{"formula": "magnesium and tantalum co-doped HfO₂, monoclinic P21/c polymorph, 6.25% and 12.5% of cation sites respectively", "case": "stress-free, Hf₂₆Ta₄Mg₂O₆₄ SQS supercell, one configuration", "xc": "DFT (r2SCAN)", "remark": "not checked against measurements", "ε∞ (mean)": 4.59}